Nb2Co2GaAs (I-42d) by PBEsol (remark: doubtful) -> average electron effective mass 0.28 m0
LaScAl2O6 (Imm2), -1.6% biaxial strain in the (001) plane by vdW-DF -> average electron effective mass 1.77 m0
monoclinic SiO<sub>2</sub> (silicon dioxide) (Cc), under biaxial strain of +0.75% in the (001) plane by PBEsol -> average electron effective mass 0.56 m0; vs experiment: SiO2 (amorphous): electron mass = 0.5 m_e (film, tunnelling effective mass, thermally grown thin oxide, Fowler-Nordheim tunnelling)
vacancy-ordered double perovskite caesium hexachloroplatinate by vdW-DF3-opt1 -> average electron effective mass 0.72 m0
K4MgAsP (R3m) by SCAN -> average electron effective mass 0.24 m0
monoclinic C<sub>8</sub>H<sub>6</sub>Te<sub>2</sub> (P2<sub>1</sub>/c) by rVV10 (remark: doubtful) -> average electron effective mass 1.89 m0
monoclinic PuK<sub>2</sub>Cl<sub>6</sub> (C2/m) by PBEsol+U+D4 (remark: doubtful) -> average electron effective mass 3.96 m0
rhombohedral YbLiSe<sub>2</sub> (R-3m) by r2SCAN -> average electron effective mass 0.42 m0
monoclinic Bi<sub>2</sub>Ba<sub>3</sub>P<sub>4</sub> (C2/c) by PBEsol -> average electron effective mass 0.56 m0
orthorhombic Ga<sub>4</sub>PAsSb<sub>2</sub> (Amm2) by r2SCAN+rVV10 -> average electron effective mass 0.04 m0
triclinic In<sub>2</sub>ZnMg<sub>3</sub>P<sub>2</sub>N<sub>8</sub> (P1), keeping the Mg<sub>3</sub>ZnGa<sub>2</sub>P<sub>2</sub>N<sub>8</sub> lattice by HSE06 -> average electron effective mass 0.34 m0
monoclinic BaSrNb<sub>4</sub>O<sub>12</sub> (SBN50) (P2/m), under biaxial strain of -1.2% in the (100) plane by PBEsol -> average electron effective mass 0.89 m0
rhombohedral RhKSe<sub>2</sub> (R-3m), +1% uniaxial strain parallel to [0001] by mBJ -> average electron effective mass 0.44 m0
triclinic C<sub>17</sub>H<sub>10</sub>N<sub>5</sub>O<sub>8</sub>Se<sub>4</sub> (P-1), keeping the C<sub>17</sub>H<sub>10</sub>N<sub>5</sub>O<sub>8</sub>S<sub>4</sub> lattice by PBEsol+D3(BJ) -> average electron effective mass 5.93 m0
monoclinic TaMg<sub>2</sub>N<sub>3</sub> (C2/c), uniaxially strained by +1.5% along [010], zero transverse strain by LDA -> average electron effective mass 0.58 m0
monoclinic Hg<sub>2</sub>PdCs<sub>2</sub>Cl<sub>8</sub> (C2/m) by PBEsol -> average electron effective mass 1.92 m0